DFT results

PBEsol with a finer k-mesh on r2SCAN+rVV10 geometries gives (001)-oriented polar orthorhombic HfO2 (space group Pca2_1) between short-circuited (110)-oriented tungsten electrodes (8 cation planes thick, bcc W strained to fit the film, abrupt single-domain model, polarization counted from cubic fluorite, with 1 O added for each outermost cation at its top interface) (remark: not checked against measurements) an excess energy of the P↑ state over the P↓ state of 0.04 J/m².
spin-polarized r2SCAN+rVV10 on geometries relaxed without spin predicts that a tetragonal P4mm PbTiO3(001) slab between two Co-terminated CoAl(001) contacts held at the same potential (16 cation planes thick, ending in TiO2 below and PbO above, CsCl-type CoAl strained to fit the film, abrupt single-domain model) (remark: not checked against measurements) has an excess energy of the P↑ state over the P↓ state of 0.25 J/m².
r2SCAN+rVV10 predicts that tetragonal (P4mm) PbTiO3(001) sandwiched between short-circuited Ir(001) electrodes (16-cation-plane film, TiO2-terminated at the bottom and PbO-terminated at the top, Ir (fcc) strained to the film in-plane lattice, sharp interfaces, single domain) (remark: not checked against measurements) has an excess energy of the P↑ state over the P↓ state of -1.11 J/m².
LDA on r2SCAN+rVV10 geometries predicts that a short-circuited VN(001)/PbTiO3(001)/VN(001) heterostructure with PbTiO3 in the tetragonal P4mm phase (16 cation planes, TiO2 at the bottom and PbO at the top, NaCl-type VN electrodes coherently strained to the film, abrupt single-domain) (remark: not checked against measurements; the electrode is strained by up to 5.3%) has an excess energy of the P↑ state over the P↓ state of 0.40 J/m².
PBEsol with a finer k-mesh on r2SCAN+rVV10 geometries predicts that (001)-oriented polar orthorhombic Hf0.5Zr0.5O2 (space group Pca2_1) between short-circuited (110)-oriented molybdenum electrodes (8 cation planes thick, ordered alloy, bcc Mo strained to fit the film, single domain, polarization counted from cubic fluorite, with Sn in place of all the outermost cations at its top interface) (remark: not checked against measurements; an interface reacted) has an excess energy of the P↑ state over the P↓ state of -0.78 J/m².
PBEsol with a finer k-mesh on r2SCAN+rVV10 geometries predicts that a shorted capacitor of polar (Pca21) Hf0.5Zr0.5O2 (001) between Ti-ended TiN(111) electrodes (8 cation planes thick, ordered alloy, rock-salt TiN strained to fit the film, abrupt single-domain model, polarization counted from cubic fluorite, with W in place of all the outermost cations and 1 O added for each outermost cation at its top interface) (remark: not checked against measurements) has an excess energy of the P↑ state over the P↓ state of -1.20 J/m².
r2SCAN+rVV10 predicts that a shorted metal-ferroelectric-metal structure of Pca2_1 Hf0.5Zr0.5O2(001) with O-terminated RuO2(100) as top and bottom electrodes (8 cation planes thick, ordered alloy, rutile RuO2 strained to fit the film, abrupt single-domain model, polarization counted from cubic fluorite, with 1/2 N added for each outermost cation at its top interface) (remark: not checked against measurements; an energy is sensitive to spin) has an excess energy of the P↑ state over the P↓ state of -0.59 J/m².
RPBE on r2SCAN+rVV10 geometries predicts that a tetragonal P4mm KNbO3(001) slab between two Ru-terminated RuAl(001) contacts held at the same potential (16 cation planes thick, ending in NbO2 below and KO above, CsCl-type RuAl strained to fit the film, abrupt single-domain model) (remark: not checked against measurements; the electrode is strained by up to 5.8%) has an excess energy of the P↑ state over the P↓ state of 0.16 J/m².
spin-polarized r2SCAN+rVV10 on geometries relaxed without spin gives a shorted capacitor of wurtzite Al0.67Sc0.33N (0001) on Pt(111) and under W-ended WN(0001) (8 cation planes thick, ordered alloy with zigzag chains of the rarer cation, fcc Pt and NiAs-type WN strained to fit the film, abrupt single-domain model) (remark: not checked against measurements) an excess energy of the P↑ state over the P↓ state of 1.96 J/m².
spin-polarized r2SCAN+rVV10 on geometries relaxed without spin gives a shorted capacitor of wurtzite Al0.67Sc0.33N (0001) on Pt(111) and under Ti(0001) (8 cation planes thick, ordered alloy with zigzag chains of the rarer cation, fcc Pt and hcp Ti strained to fit the film, single domain) (remark: not checked against measurements; an electrode reconstructed; an interface reacted) an excess energy of the P↑ state over the P↓ state of 2.60 J/m².